DFT results

Li5NiF8 in Cmmm
functional: r2SCAN+U shifted to the HSE06 gap
index of refraction along a at a wavelength of 589 nm: 1.52
n (E ∥ b, λ = 589 nm): 1.43
n (E ∥ c, λ = 589 nm): 1.55

CsInP in C2/m
functional: r2SCAN+rVV10 shifted to the HSE06 gap
index of refraction at 589 nm almost perpendicular to the ab-plane: 3.06
n (E ∥ b, λ = 589 nm): 3.65
refractive index at 589 nm in a direction 7° from the a axis: 3.94

SrYIO₆ in P-31c
functional: r2SCAN shifted to the HSE06 gap
ordinary index no at 589 nm (E ⊥ c): 1.82
n (E ∥ c, λ = 589 nm): 1.75

Ag₂Nb₂(P₂O₇)₃ in P6₃/m
functional: r2SCAN shifted to the HSE06 gap
ordinary index no at 589 nm (E ⊥ c): 1.89
n (E ∥ c, λ = 589 nm): 1.81

Rb₂YAcS₄ in P2/m
functional: r2SCAN+rVV10 shifted to the HSE06 gap
refractive index at 589 nm normal to the ab plane: 2.12
n (E ∥ b, λ = 589 nm): 2.22
index of refraction along a at a wavelength of 589 nm: 2.23

C₁₆H₁₄O₇ in P-1
functional: r2SCAN+rVV10 shifted to the HSE06 gap
refractive index at 589 nm in a direction 11° from the a axis: 1.55
589 nm refractive index along an indicatrix axis inclined at 30° to b: 1.89
principal index of refraction at λ = 589 nm with vibration direction 47° from c: 2.57

CaYb(CN2)I2 in Cm
functional: r2SCAN shifted to the HSE06 gap + SOC
principal index of refraction at λ = 589 nm with vibration direction 18° from c: 1.95
n (E ∥ b, λ = 589 nm): 2.01
refractive index at 589 nm in a direction 12° from the a axis: 2.22

Na₄PoS in I4₁/amd
functional: r2SCAN shifted to the HSE06 gap + SOC
ordinary index no at 589 nm (E ⊥ c): 2.34
n (E ∥ c, λ = 589 nm): 2.33

BiCu₅S₄ in Pmmn
functional: r2SCAN shifted to the HSE06 gap + SOC
index of refraction along a at a wavelength of 589 nm: 3.38
n (E ∥ b, λ = 589 nm): 2.77
n (E ∥ c, λ = 589 nm): 3.41

LaCrSnO₆ in P-31c
functional: r2SCAN+U shifted to the HSE06 gap
ordinary index no at 589 nm (E ⊥ c): 3.32
n (E ∥ c, λ = 589 nm): 3.05

PaTiO4 in P2/c
functional: r2SCAN shifted to the HSE06 gap
refractive index at 589 nm in a direction 30° from the a axis: 1.12
n (E ∥ b, λ = 589 nm): 2.11
principal index of refraction at λ = 589 nm with vibration direction 22° from c: 2.39

Ca₂BiCrO₆ in Cmc2₁
functional: r2SCAN+U shifted to the HSE06 gap
index of refraction along a at a wavelength of 589 nm: 2.04
n (E ∥ b, λ = 589 nm): 2.01
n (E ∥ c, λ = 589 nm): 2.14

NaLaRu2O8 in P1
functional: r2SCAN shifted to the HSE06 gap
589 nm refractive index along an indicatrix axis inclined at 20° to b: 2.50
principal index of refraction at λ = 589 nm with vibration direction 39° from c: 2.56
refractive index at 589 nm in a direction 18° from the a axis: 2.68

LiNi(CO3)(SO4) in P21
functional: r2SCAN+U shifted to the HSE06 gap
n (E ∥ b, λ = 589 nm): 1.66
principal refractive index at 589 nm (axis close to the bc-plane normal): 2.10
principal index of refraction at λ = 589 nm with vibration direction 8° from c: 2.95

Ce₅C₂Cl₉ in P-1
functional: r2SCAN+U shifted to the HSE06 gap
refractive index at 589 nm in a direction 27° from the a axis: 2.28
589 nm refractive index along an indicatrix axis inclined at 58° to b: 2.31
principal index of refraction at λ = 589 nm with vibration direction 3° from c: 2.60

HfZrIr₂As₂ in Pm
functional: r2SCAN shifted to the HSE06 gap
n (E ∥ b, λ = 589 nm): 4.30
refractive index at 589 nm in a direction 8° from the a axis: 4.32
index of refraction at 589 nm almost perpendicular to the ab-plane: 4.33